Calculated properties

HSE06 gives a Fe(Zn) center in wurtzite ZnO (P6₃mc, #186) (most stable geometry for each charge state) (remark: not checked against measurements) a change in formation energy at a hydrostatic volume change of -1.5% (charge 0) of 19 meV, a change in formation energy at -2% biaxial strain in the (001) plane (charge 0) of 30 meV, a change in formation energy at -1% strain under uniaxial stress along [100] in the most favourable orientation (charge 0) of -2 meV and a change in formation energy at +1% strain under uniaxial stress along [100] in the most favourable orientation (charge 0) of -10 meV.
scalar-relativistic Hartree-Fock predicts that a pair of neutral O and Kr atoms in vacuum (head-on impact, CM-frame energies, lowest electronic state obtained) (remark: not checked against measurements) has a distance of closest approach (at 1 eV) of 2.240 Å, a distance of closest approach (at 3 eV) of 1.892 Å, a distance of closest approach (at 10 eV) of 1.312 Å, a distance of closest approach (at 30 eV) of 1.078 Å, a distance of closest approach (at 100 eV) of 0.850 Å and a distance of closest approach (at 300 eV) of 0.637 Å.
r²SCAN predicts that Pd-terminated Fe2P-type Pd2Si(10-10) with a flat, clean surface (cut with its top layer 0.34 Å above the next (Si) layer, primitive surface cell) (remark: not checked against measurements) has a fraction of electrons reflected into another band of 0.30.
transition-state theory on HSE06-D3(BJ)//r2SCAN+rVV10 predicts that the reaction F* + RuO4 → RuO4F* (bound by one of its O in the place of that F) on amorphous HfO2 with 6.7 F per nm² (1.19 nm² cell, gas at 10 Pa) (remark: r2SCAN+rVV10 missed its lab check on sticking probabilities; one patch of a glass that a learned potential made; the slab has a lower form) has a Arrhenius activation energy of the reaction from the adsorbed state (250 °C) of 1.68 eV, a log10 of the rate constant of the reaction from the adsorbed state in s⁻¹ (250 °C) of -4.4, a log10 of the reverse rate constant in s⁻¹ (250 °C) of 9.6 and a log10 of the forward rate per site in s⁻¹, ignoring the reverse reaction (250 °C) of -8.4.
r²SCAN predicts that a Ptᵢ center in 3C-SiC has a distance from the Pt atom to its nearest neighbour, C (charge +2) of 1.86 Å, a distance from the Pt atom to its nearest neighbour, C (charge +1) of 1.97 Å and a distance from the Pt atom to its nearest neighbour, C (charge 0) of 2.00 Å.
CCSD(T)//ωB97X-D3(BJ) predicts that the dissociative attachment process e + MnO₃ → O + MnO₂⁻ in the gas phase (remark: not checked against measurements; some of this molecule's thresholds have a large triples correction; spin-contaminated) has a thermochemical threshold energy at 0 K of 1.87 eV.
r2SCAN ΔSCF gives an In atom (neighbours O at 2.08, 2.18, 2.27, 2.30, 2.50 and 2.60 Å; H at 1.84 Å; nearest metal Ga at 3.06 Å; 1.84 Å from the defect) at an O vacancy holding one H (charge -1; as H on metal; the missing O was bonded to 2 In and 1 Ga; nearest metals In at 1.9 Å, In at 2.1 Å, Ga at 2.9 Å, In at 3.1 Å and Ga at 3.2 Å) in amorphous indium gallium zinc oxide with an atomic ratio of In:Ga:Zn = 4:2:3 (remark: not checked against measurements; a learned potential made the glass; it may ionize in a larger cell; metals trap two of the electrons, and in HSE06 such forms are almost never as stable as charge +1; includes a lasting rearrangement of the glass; without the cell's charged background, about 0.2 eV higher per unit of positive charge) a core-level In 3d binding-energy shift (relative to its element's mean in the defect-free film) of 0.27 eV.
LAK + Landauer transport predicts that C at the (10-11)[1-210] symmetric tilt grain boundary in hcp Ru (interstitial, 2.53 solute atoms per nm²) (remark: the same calculation in r2SCAN missed its lab check on pure metals' clean boundaries; may not be converged) has a specific resistance added to the clean boundary's of 0.175 fΩ m², a specific resistance of 0.463 fΩ m², a mean electron reflection probability of 43.0 % and a Landauer conductance per area of 0.9289 ×10¹⁵ S/m².
CCSD(T)//ωB97X-D3(BJ) predicts that the electron-induced ion-pair dissociation of gaseous CoH(CO)₂ into CO⁺ and CoH(CO)⁻ (remark: not checked against measurements) has a thermochemical threshold energy at 0 K of 13.63 eV.
r2SCAN+rVV10 predicts that a slab model of the tetragonal Hf₀.₅Zr₀.₅O₂ (112) surface (P42/nmc, free-standing, 10 cation layers) (clean slab, Hf and Zr on alternating planes, indexed to a 3.6 × 3.6 × 5.2 Å bulk cell) (remark: not checked against measurements; it may have no barrier to the lower form; only metastable; the k-mesh can miss a band edge) has an ionisation energy (mean of both faces) of 6.53 eV, an electron affinity (mean of both faces) of 2.42 eV and a calculated band gap (counting any surface states) of 4.11 eV.
r²SCAN gives a Zn atom (neighbours O at 1.93, 1.98, 1.99, 2.30 and 2.37 Å; H at 1.68 Å; nearest metal Zn at 3.00 Å; 1.68 Å from the defect) at interstitial H (charge 0; as H on metal; nearest metals Zn at 1.7 Å, Zn at 2.4 Å, Ga at 2.6 Å, Zn at 2.9 Å and Ga at 3.0 Å) in a-Ga-Zn-O (cation ratio Ga:Zn = 1:1) (remark: a learned potential made the glass; this form is never the stable one in HSE06) a net s spin on the atom (in its PAW sphere) of -0.011 electrons, a net p spin on the atom (in its PAW sphere) of 0.007 electrons and a net d spin on the atom (in its PAW sphere) of 0.105 electrons.
r²SCAN predicts that RuAl (Pm3̄m, #221) (hydrostatic tensile loading) (remark: run without spin, though a magnetic state lies lower at the highest stress) has a distance between the Ru-Al neighbours that the load stretches most (at 0% mean linear strain) of 2.582 Å, a distance between the Ru-Al neighbours that the load stretches most (at 0.8% mean linear strain) of 2.602 Å, a distance between the Ru-Al neighbours that the load stretches most (at 2% mean linear strain) of 2.633 Å, a distance between the Ru-Al neighbours that the load stretches most (at 4% mean linear strain) of 2.685 Å, a distance between the Ru-Al neighbours that the load stretches most (at 6% mean linear strain) of 2.736 Å and a distance between the Ru-Al neighbours that the load stretches most (at 8% mean linear strain) of 2.788 Å.
LDA gives wurtzite GaN doped with 25% Yb on the cation sites (no applied stress, one quasirandom Ga₃₆Yb₁₂N₄₈ supercell, single-domain homogeneous reversal by way of the h-BN-type structure) (remark: not checked against measurements) a switching barrier of 285.2 meV per formula unit, an energy of the reversed state relative to the start, with the dopants left in place of 7.1 meV per formula unit and a spontaneous polarization (half the charge switched along c) of 118.1 μC/cm².
rev-vdW-DF2 predicts that the reaction cyclo[CH2CHCHCHCHCH]* → C6H6* + H* on Si-terminated tetragonal WSi2(112) has a C-H distance in the transition state (breaking bond) of 1.55 Å, a magnitude of the transition state's imaginary frequency (rigid slab) of 739 cm-1, a net Bader charge on the adsorbate in the transition state of -0.55 e and a zero-point correction to the forward barrier of -0.17 eV.
ωB97M-V//ωB97X-D3(BJ) gives the gas-phase dissociation Ga(acac)3⁺ → Ga(acac)2⁺ + acac (acac: acetylacetonato) (remark: not checked against measurements) a dissociation energy at 0 K of 1.24 eV.
RPBE + dilute-defect thermodynamics gives Al₈Mo₃ (C2/m, #12) (Mo excess of 0.2 at.%, monoclinic cell setting with β = 101°) (remark: the same calculation in r2SCAN missed its lab check on diffusion in compounds) an effective activation energy at 300 °C of diffusion by the Al vacancy, formation plus migration (along b) of 2.15 eV and an effective activation energy at 300 °C of diffusion by the Al interstitial, formation plus migration (along b) of 4.16 eV.